{"compound": "O(2×2)/Ru(0001) surface with hcp-site O at 1/4 ML coverage", "system": "surface Ru atom (bonded to 9 Ru, and to O of the adsorbate; 1.2 Å below the adsorbate-free surface's top heavy atom) beside intact adsorbed BuOH, at a coverage of 0.99/nm²", "method": "r²SCAN on r²SCAN+rVV10 geometries", "initial-state Bader charge of Ru (no core hole) [e]": 0.14, "Bader charge on Ru in the core-hole state, including the charge of the hole [e]": -0.15}
{"compound": "Ir(111)-(2×2) with 0.25 ML of O in fcc sites", "system": "C atom (bonded to 3 H and In; one of 3 alike) of intact adsorbed InMe3, at a coverage of 0.98/nm²", "method": "r²SCAN+rVV10", "remark": "at best metastable, as a reacted form is lower", "minimum bond distance r_min(C–H) [Å]": 1.09, "maximum C–H bond length [Å]": 1.10, "carbon–indium bond length [Å]": 2.20, "height relative to the topmost heavy atom of the surface before adsorption [Å]": 2.0}
{"compound": "gas-phase reaction TaH3Cp2 → TaH3Cp + Cp", "method": "a collision-limit estimate on r²SCAN-D4//PBE0-D3(BJ) with Lindemann falloff", "remark": "not checked against measurements", "log10 of the upper limit to the rate constant in s⁻¹ at 300 °C in 100 Pa of N₂": -18.6}
{"compound": "beta-Si3N4", "space_group": "P63/m", "system": "P on Si's site, net spin 0 μB at charge +1 and 1 μB at charge 0", "method": "r²SCAN + one-dimensional multiphonon theory with HSE06 coupling", "remark": "one charge is never the lowest (negative U); from an extrapolated curve; near or past the s-wave limit, so it only shows fast capture; such values missed their lab check badly, and real capture can be far faster", "direct multiphonon electron capture cross-section at room temperature, charge state +1 [cm²]": 7.2e-13}
{"compound": "baddeleyite (ZrO₂)", "system": "zirconium-site chromium (Cr_{Zr}), spin magnetic moments of 1 and 2 μB in charge states +1 and 0, respectively", "method": "r2SCAN", "remark": "from an extrapolated curve; such values missed their lab check", "lattice relaxation energy in charge state +1, starting from the relaxed structure of charge state 0 [eV]": 0.89, "Huang–Rhys factor in charge state +1, starting from the geometry of charge state 0": 21}
{"compound": "antipolar Pbca ZrO₂ co-doped with 3.12% Al and 3.12% Y on the cation sublattice and charge-compensated by 1.56% vacancies on the O sublattice", "system": "zero stress, one Zr₃₀AlYO₆₃ special quasirandom structure (SQS)", "method": "HSE06 on r²SCAN+rVV10 geometries", "remark": "not checked against measurements", "ΔE_HOMO relative to the polar Pca2_1 phase, aligned at the anions [eV]": -0.12, "conduction-band offset relative to the polar Pca21 phase (anion-aligned) [eV]": 0.06}
{"compound": "SiO₂ (amorphous, Si-CH₃ coverage 4.1 nm⁻²)", "system": "surface Si atom (bonded to 2 O and C, and to Cl of the adsorbate; 1.9 Å below the adsorbate-free surface's top heavy atom) beside reacted HfCl4 (split into Cl3Hf (on O) and Cl (on Si)), at a coverage of 0.69/nm²", "method": "r²SCAN+rVV10", "remark": "one small patch, and a learned potential made the glass; other products may be lower", "minimum bond distance r_min(Si–O) [Å]": 1.62, "maximum Si–O bond length [Å]": 1.65, "silicon–carbon bond length [Å]": 1.84, "Si–Cl(ads) bond length [Å]": 2.05}
{"compound": "amorphous In-Ga oxide (In:Ga = 1:2)", "system": "In atom (with a share of the trapped electrons; neighbours O at 2.01, 2.10 and 2.22 Å; nearest metal Ga at 2.49 Å; 2.19 Å from the defect) at an O vacancy (charge 0; the missing O was bonded to 1 In and 2 Ga; nearest metals Ga at 1.6 Å, Ga at 1.8 Å, In at 2.2 Å, Ga at 3.2 Å and Ga at 3.5 Å)", "method": "r2SCAN", "remark": "a learned potential made the glass", "n_s(defect) − n_s(no defect) within the same atom's sphere": 0.17}
{"compound": "NbO(OH)⁻ + O dissociation channel of electron attachment to an isolated NbO₂(OH) molecule", "method": "CCSD(T)//ωB97X-D3(BJ)", "remark": "not checked against measurements; some of this molecule's thresholds have a large triples correction; a ground state's spin is unsure", "thermochemical threshold at 0 K [eV]": 5.77}
{"compound": "cubic As1 Ga1", "space_group": "F-43m, #216", "system": "uniaxial tension along [100] superimposed on a constant hydrostatic pressure of 8 GPa, other stress components relaxed, stress and strain relative to the hydrostatic state", "method": "r2SCAN", "remark": "not checked against measurements; in r2SCAN an instability sets in before the peak", "ideal tensile strength σ_ideal at the first Cauchy stress maximum [GPa]": 25.9, "engineering strain at the peak of the tensile stress–strain curve [%]": 28.7}
{"compound": "MnP-type NiSi", "space_group": "Pnma, #62", "system": "nickel-site palladium (Pd_{Ni})", "method": "PBEsol", "remark": "not checked against measurements", "relaxation volume [Å^3]": 6.1, "strain derivative of the formation energy under tensile biaxial strain in the (001) plane [meV/%]": -66, "dE_f/dε (uniaxial stress ∥ [100], tensile ε > 0) [meV/%]": -29}
{"compound": "wurtzite AlN with 16.7% Sc on the cation sublattice", "system": "(0001) film, -3% biaxial strain, one Al₄₀Sc₈N₄₈ SQS", "method": "LDA", "remark": "the same calculation in r2SCAN+rVV10 missed its lab check", "k_t^2 [%]": 5.1}
{"compound": "amorphous In-Ga mixed oxide with a molar In-to-Ga ratio of 3:1", "system": "O atom (bonded to 3 In and 1 Ga at 1.91 to 2.29 Å), no defects, quench #2", "method": "LAK on r²SCAN geometries", "remark": "such values missed their lab check; a learned potential made the glass", "¹⁷O C_Q [MHz]": -2.33}
{"compound": "amorphous Ga-Zn mixed oxide with a molar Ga-to-Zn ratio of 1:2", "system": "O vacancy (charge +1; the missing O was bonded to 2 Ga and 1 Zn; nearest metals Zn at 1.8 Å, Ga at 1.9 Å, Ga at 2.3 Å, Zn at 2.8 Å and Ga at 3.4 Å)", "method": "HSE06 on r²SCAN geometries", "remark": "not checked against measurements; a learned potential made the glass; it may ionize in a larger cell; this form is never the stable one in HSE06", "In, Ga and H hyperfine-induced ESR width (SD of the full spectrum about its centre) [mT]": 60.6, "RMS field spread σ_B of the whole In, Ga and H EPR hyperfine pattern about its center of gravity (largest single-nucleus contribution excluded) [mT]": 3.2, "participation ratio (PR) of the spin density as a fraction of a roughly 160-atom cell": 0.044}
{"compound": "1L-MoS₂", "system": "one impact of a neutral 50 eV Ar atom, incident along the normal, aimed at a point 0.1 Å from the highest atom, which is S, on a line that passes 0.10 Å from S at the top and 1.73 Å from Mo 1.6 Å below the top, slab at 0 K, at the moment of the greatest force on the projectile", "method": "r2SCAN", "remark": "not checked against measurements; one trajectory, not a mean", "potential energy change ΔE_pot from the resting slab and far-off projectile [eV]": 23.50}
{"compound": "amorphous InGaZnO4 (cooled at 270 K/ps)", "system": "O atom (bonded to 2 In and 1 Ga; 2.39 Å from the defect) at interstitial H (charge -1; as H on metal; nearest metals Ga at 1.6 Å, Ga at 2.0 Å, In at 2.6 Å, Zn at 3.5 Å and Zn at 3.5 Å)", "method": "LAK on r²SCAN geometries", "remark": "such values missed their lab check; a learned potential made the glass; usually not the lowest form at this charge", "¹⁷O C_Q [MHz]": 5.36}